the gas-phase dissociative ionization e⁻ + OSiMe3 → SiMe3⁺ + O + 2 e⁻, parent molecule: trimethylsiloxyl radical; B2GP-PLYP-D3(BJ)//ωB97X-D3(BJ) (remark: not checked against measurements); 0 K thermochemical threshold energy 11.02 eV
dissociative electron ionisation of an isolated POCl3 molecule into PCl3⁺, atomic oxygen and 2 outgoing electrons; r2SCAN-D4//ωB97X-D3(BJ) (remark: not checked against measurements); 0 K thermochemical threshold energy 14.86 eV
electron attachment to an isolated VCl3(SH) molecule with dissociation into neutral VCl3 and the SH⁻ anion; ωB97M-V//ωB97X-D3(BJ) (remark: not checked against measurements; unsure, as CCSD(T) disagrees); 0 K thermochemical threshold energy -0.24 eV
gas-phase dissociative electron attachment e⁻ + MoCpH(CO)3 → MoCpH(CO)2⁻ + CO; B2GP-PLYP-D3(BJ)//ωB97X-D3(BJ) (remark: not checked against measurements); 0 K thermochemical threshold energy 0.42 eV
gas-phase ion-pair formation e⁻ + RhMeCl2 → RhCl2⁻ + CH3⁺ + e⁻; PBE0-D3(BJ)//ωB97X-D3(BJ) (remark: not checked against measurements; a ground state's spin is unsure); 0 K thermochemical threshold energy 8.76 eV
the gas-phase ion-pair formation e⁻ + CH2Br → CH2⁺ + Br⁻ + e⁻; B2GP-PLYP-D3(BJ)//ωB97X-D3(BJ) (remark: not checked against measurements); 0 K thermochemical threshold energy 10.35 eV
the gas-phase dissociative ionization e⁻ + P(SiH3) → P⁺ + SiH3 + 2 e⁻; PBE0-D3(BJ)//ωB97X-D3(BJ) (remark: not checked against measurements); 0 K thermochemical threshold energy 13.21 eV
electron-induced breakup of a free Cu(N2) molecule into atomic copper, the N2⁺ cation and 2 outgoing electrons; B2GP-PLYP-D3(BJ)//ωB97X-D3(BJ) (remark: not checked against measurements); 0 K thermochemical threshold energy 15.58 eV
the gas-phase dissociative electron attachment e⁻ + AsO2(OH) → AsO2⁻ + OH; CCSD(T)//ωB97X-D3(BJ) (remark: not checked against measurements); 0 K thermochemical threshold energy -0.28 eV
dissociative electron ionisation of an isolated IrF3Cl molecule into IrF2Cl⁺, atomic fluorine and 2 outgoing electrons; ωB97M-V//ωB97X-D3(BJ) (remark: not checked against measurements; a ground state's spin is unsure); 0 K thermochemical threshold energy 13.87 eV
dissociative ionization channel e⁻ + SnH2(NH3)(g) → SnH2⁺(g, loosely bound fragments) + NH3(g) + 2 e⁻; CCSD(T)//ωB97X-D3(BJ) (remark: not checked against measurements); 0 K thermochemical threshold energy 8.53 eV
gas-phase dissociative electron attachment e⁻ + HfCl(OMe) → HfCl⁻ + OCH3; CCSD(T)//ωB97X-D3(BJ) (remark: not checked against measurements; the spin-orbit correction may lower a closed shell slightly too much); 0 K thermochemical threshold energy 5.07 eV
the gas-phase ion-pair formation e⁻ + GaMe(OAc) → Ga(OAc)⁺ + CH3⁻ + e⁻; PBE0-D3(BJ)//ωB97X-D3(BJ) (remark: not checked against measurements); 0 K thermochemical threshold energy 10.01 eV
gas-phase dissociative ionization e⁻ + AlH3(NMe3) → AlH2(NMe3)⁺ + H + 2 e⁻; CCSD(T)//ωB97X-D3(BJ) (remark: not checked against measurements); 0 K thermochemical threshold energy 8.99 eV
gas-phase dissociative ionization e⁻ + GaMe2Et → GaMeEt + CH3⁺ + 2 e⁻; CCSD(T)//ωB97X-D3(BJ) (remark: not checked against measurements); 0 K thermochemical threshold energy 13.06 eV
gas-phase ion-pair formation e⁻ + ZnEt(SMe) → Zn(SMe)⁻ + C2H5⁺ + e⁻; ωB97M-V//ωB97X-D3(BJ) (remark: not checked against measurements); 0 K thermochemical threshold energy 9.16 eV